Within PET-OMat-S (machine-learned potential), neutral He at an interstitial site (He_{i}) in OSc4Zr [P-1, #2] (36-atom host supercell, chemical potentials taken from the elemental phases) is found to have a formation energy of 0.6 eV.
Within PBEsol+D3(BJ), neutral O at an interstitial site (O_{i}) in AsBeHSr [P4/nmm, #129] (32-atom host supercell, chemical potentials taken from the elemental phases) (remark: doubtful: it includes the strain energy of another functional's geometry) is found to have a formation energy of -3.7 eV.
Within HSE, neutral Zr on the Bi site (ZrBi) in Bi2FeZr6 [P31m, #157] (27-atom host supercell, chemical potentials taken from the elemental phases) (remark: doubtful: it includes the strain energy of another functional's geometry) is found to have a formation energy of 2.4 eV.
Within r2SCAN+SOC, the neutral Ca vacancy (VCa) in CaN4Zr3 [P6_3/mmc, #194] (48-atom host supercell, chemical potentials taken from the elemental phases) (remark: doubtful: it includes the strain energy of another functional's geometry) is found to have a formation energy of 2.4 eV.
A neutral In self-interstitial (In_{i}) in As3In8P5 [P3m1, #156] (48-atom host supercell, chemical potentials taken from the elemental phases) was studied in LDA (remark: doubtful: it includes the strain energy of another functional's geometry), where its formation energy equals 1.7 eV.
A neutral N vacancy (site 1 of 7) in Y2Sc4InN7 [Imm2] (28-atom cell, from the pure elements) was studied in r2SCAN+SOC (remark: doubtful: it includes the strain energy of another functional's geometry), where its formation energy equals 2.8 eV.
Within GGA-PBEsol, neutral Ne at an interstitial site (Ne_{i}) in HfLa2Pt2Zr [C2/c, #15] (24-atom host supercell, chemical potentials taken from the elemental phases) is found to have a formation energy of 1.9 eV.
Within HSE, neutral Zn on the Ag site (ZnAg) (14-fold site) in Ag8ScZn4 [C2/m, #12] (26-atom host supercell, chemical potentials taken from the elemental phases) (remark: doubtful: it includes the strain energy of another functional's geometry) is found to have a formation energy of -0.1 eV.
Within HSE06+D3(BJ), the neutral S vacancy (VS) in Hf2S2Se4Ti [P-3m1, #164] (36-atom host supercell, chemical potentials taken from the elemental phases) (remark: doubtful: it includes the strain energy of another functional's geometry) is found to have a formation energy of 2.8 eV.
Within r²SCAN, the neutral Ir vacancy (VIr) (site 1 of 2) in Ir3Mg2Zn3 [Amm2, #38] (24-atom host supercell, chemical potentials taken from the elemental phases) is found to have a formation energy of 1.0 eV.
Within r²SCAN, neutral Cu on the Mn site (CuMn) in Cu4InMn [P6_3mc, #186] (36-atom host supercell, chemical potentials taken from the elemental phases) is found to have a formation energy of 0.7 eV.
A neutral Se vacancy (site 2 of 4) in HfTiPt2Se8 [P2/m] (24-atom cell, from the pure elements) was studied in vdW-DF-cx, where its formation energy equals 2.2 eV.
Within GGA-PBEsol, a neutral La-on-Na antisite (site 2 of 2) in Na2LaTlI6 [R3] (30-atom cell, from the pure elements) is found to have a formation energy of 1.0 eV.
The neutral O vacancy (VO) (4-fold site) in LaO6SrTi2 [I-42m, #121] (40-atom host supercell, chemical potentials taken from the elemental phases) was studied in GGA-PBEsol, where its formation energy equals 6.1 eV.
Within MACE-MPA-0 (machine-learned potential), neutral Ar at an interstitial site (Ar_{i}) in CN4Ti8 [R-3m, #166] (26-atom host supercell, chemical potentials taken from the elemental phases) is found to have a formation energy of -0.3 eV.
Within r2SCAN+D4, neutral H at an interstitial site (H_{i}) in As2Cu2K3Rb [Pm, #6] (32-atom host supercell, chemical potentials taken from the elemental phases) is found to have a formation energy of 0.6 eV.